Computed values

Calculations on a neutral V(Mo) center in tetragonal MoNbO₄ (I4̄m2) (supercell size: 30 atoms, reference: pure elements) with hybrid DFT (HSE06) (remark: doubtful: it includes the strain energy of another functional's geometry) yield a defect formation energy of 0.11 eV.